Simulation summary

Calculations on the 193Ir Mössbauer parameters of CaIrVO6 [C2/c] with r2SCAN yield an isomer shift against Ir metal (Ir) of 0.14 mm/s. With r2SCAN, we obtain for the 193Ir Mössbauer parameters of La8IrAu2C [P-1] an isomer shift against Ir metal (Ir) of 3.24 mm/s.